Simulation summary

compound & symmetry & system & method & remark & result & measured \\
\hline
Li2SiO3 (lithium metasilicate) & Cmc21 & (110) face, 4.6 Å thin film & PBE & - & theoretical minimum direct energy gap 4.290 eV & - \\
ordered SrCaSn0.75Ge0.25 & Pm & - & RPBE+D3 & doubtful: it includes the strain energy of another functional's geometry & ΔE_mix vs. Pnma SrCaSn and Pnma SrCaGe 4.760 meV atom⁻¹ & - \\
CuHFCl & R3m & - & PBE+D3(BJ) & - & unit-cell edge length a 3.853 Å; c 16.27 Å; density 2.834 g cm⁻³; average distance from each atom to its closest neighbor 1.550 Å; mean interlayer spacing ⟨d⟩ 5.422 Å & - \\
BiSbSeTe2 & R3m & free-standing 2D crystal, 3-layer slab & PBE+D3(BJ) & - & average distance from each atom to its closest neighbor 2.977 Å; thickness d from the bottommost to the topmost atom 26.95 Å; mean interlayer spacing ⟨d⟩ 9.818 Å & - \\
SnSi5C6 & Cm & P replacing C (PC) (site 4 of 6), sublattice concentration 1/12 & r2SCAN & doubtful: it includes the strain energy of another functional's geometry & substitution energy 3.02 eV & - \\
ordered Ge0.5Si0.5SO & C2 & - & PBEsol & - & me* 0.75 m0 & - \\
AlSb (aluminum antimonide) & - & (110)-oriented slab, approximately 9 Å thick, with As on the outermost Sb sites & HSE06@PBE & - & VBM depth below vacuum 5.32 eV & - \\
ZrSc3InGa & P3m1 & - & PBEsol & doubtful: it includes the strain energy of another functional's geometry & ΔE_mix vs. P-6m2 Sc4InGa and P-6m2 Zr4InGa 8.273 meV atom⁻¹ & - \\
zinc-blende CdTe & F-43m & (110) surface, 20.6 Å film & PBE0@PBE & - & theoretical minimum direct energy gap 2.460 eV & bulk CdTe (sphalerite, F-43m): band gap = 1.5 eV (at Γ) \\
VCoSi & Pnma & (100) surface, 8.8 Å film & PET-OMat-S (machine-learned potential) & - & γ_surf 3.04 J m-2 & - \\
ordered Sn0.375Si0.25Ge0.375 & Cm & - & r2SCAN & - & density 4.936 g cm⁻³; average distance from each atom to its closest neighbor 2.506 Å; unit-cell edge length a 15.71 Å; b-axis lattice constant 4.177 Å; c 7.282 Å; conventional unit cell angle β 117.4 deg & - \\
Ti2NbN3(110) & I4/mmm & 8.6 Å thin film & PBE & doubtful: it includes the strain energy of another functional's geometry & γ_surf 1.10 J m-2 & - \\
CoPd & P-6m2 & - & MEAM (force field) & - & volume 13.2 Å3/atom & - \\
ZnSiO3 (zinc metasilicate) & C2/m & (100) face, 5.0 Å thin film & revPBE & - & conduction band minimum below the vacuum level 4.15 eV & - \\
LiAlH4 (lithium aluminium hydride) & P-43m & (110) face, 5.7 Å thin film & HSE06 & - & theoretical band gap 5.78 eV & - \\
LiPd2Sn & Fm-3m & Pt replacing Pd (PtPd), sublattice concentration 1/16 & PBEsol & doubtful: it includes the strain energy of another functional's geometry & substitution energy 0.05 eV & - \\
TiTa2Nb2N5(100) & C2/m & 10.4 Å thin film & PBEsol & - & work function φ 3.43 eV & - \\
CdIn2Se4 (cadmium indium selenide) & I-42m & - & MACE-MPA-0 (machine-learned potential) & - & volume 30.6 Å3/atom & - \\
LaPdGa3 & I-4m2 & (100) surface, 6.3 Å film & LDA & - & density of states within about 0.2 eV of the Fermi energy 0.601 states/eV per atom & - \\
PbSnSb2(11-20) & R3m & 4.1 Å thin film & LDA & - & work function φ 4.21 eV & - \\
Si2GeO6 & C222 & - & PBE & - & average distance d_avg from Ge to the 4 nearest atoms 1.744 Å & - \\
Ta3C2N & R32 & - & r2SCAN & - & density 14.33 g cm⁻³; average distance from each atom to its closest neighbor 2.250 Å; unit-cell edge length a 5.209 Å; c 8.594 Å; average distance d_avg from N to the 6 nearest atoms 2.250 Å; average distance d_avg from C to the 6 nearest atoms 2.251 Å & - \\
ScNbCo2Sb2(11-20) & R3m & 6.3 Å thin film & PET-OMat-S (machine-learned potential) & - & γ_surf 1.57 J m-2 & - \\
BiSbS3 & - & free-standing 2D crystal & PBE+D3(BJ) & doubtful & conduction band minimum below the vacuum level 4.56 eV & - \\